scandium monosilicide in P21/m, monoclinic by DFT (r2SCAN) -> volume per atom 18.1 Å³/atom